DFT results

Crystal  Method  Distance from O to Sn (the 3 nearest Sn) [Å]  Stretching force constant between O and Sn (the 3 nearest Sn) [eV/Å²]  Distance from O to O (the nearest O) [Å]  Stretching force constant between O and O (the nearest O) [eV/Å²]
rutile stannic oxide  DFT (PBEsol)  2.07  7.3  2.61  4.4